DFT results

compound	space group	method	result
Y4RuIr	P21/c	DFT (r2SCAN)	enthalpy of formation -0.5 eV per atom
MoAgZn2	P4/mmm	DFT (r2SCAN)	ρ × λ (worst axis) 14.0 ×10⁻¹⁶ Ω m²